SrMgAg (Pnma), (001) surface, 8.8 Å film by HSEsol (remark: doubtful: it includes the strain energy of another functional's geometry) => specific surface energy 0.69 J/m^2